{"compound": "Co5Al", "space_group": "P-62m", "method": "r²SCAN", "average volume per atom [Å^3/atom]": 11}
{"compound": "Al35GeAs18P18", "space_group": "Pm", "method": "r2SCANh", "average volume per atom [Å^3/atom]": 22}
{"compound": "BaLaIr4Ge4", "space_group": "P4/mmm", "method": "r²SCAN", "average volume per atom [Å^3/atom]": 20}
{"compound": "FeCo5", "space_group": "Cmmm", "method": "revTPSS", "average volume per atom [Å^3/atom]": 11}
{"compound": "LuIn2", "space_group": "Cmmm", "method": "r2SCAN+rVV10", "average volume per atom [Å^3/atom]": 24}
{"compound": "Mg4Ga8Sn3SiN16", "space_group": "I-4m2", "method": "r2SCANh", "average volume per atom [Å^3/atom]": 12}
{"compound": "Fe4RhAl2", "space_group": "R-3m", "method": "r²SCAN", "average volume per atom [Å^3/atom]": 13}
{"compound": "Ti4ZnN2", "space_group": "P63/mmc", "method": "r²SCAN", "average volume per atom [Å^3/atom]": 13}
{"compound": "LuCoAl", "space_group": "Amm2", "method": "r²SCAN", "average volume per atom [Å^3/atom]": 17}
{"compound": "orthorhombic lithium magnesium nitride", "method": "r²SCAN", "average volume per atom [Å^3/atom]": 10}
{"compound": "inverse spinel magnesium gallate", "space_group": "Imma", "method": "r2SCANh", "average volume per atom [Å^3/atom]": 10}
{"compound": "Cs3ReN3", "space_group": "P21/c", "method": "r²SCAN", "average volume per atom [Å^3/atom]": 25}
{"compound": "Hf2Ta3Si4", "space_group": "Pnma", "method": "r²SCAN", "average volume per atom [Å^3/atom]": 16}
{"compound": "Cu3GeSe4", "space_group": "I-42m", "method": "r2SCAN+rVV10", "average volume per atom [Å^3/atom]": 21}
{"compound": "Hg2O(NO3)", "space_group": "P21/c", "method": "r2SCAN+D4", "average volume per atom [Å^3/atom]": 15}
{"compound": "BaAu2Zn3", "space_group": "C2/m", "method": "r²SCAN", "average volume per atom [Å^3/atom]": 22}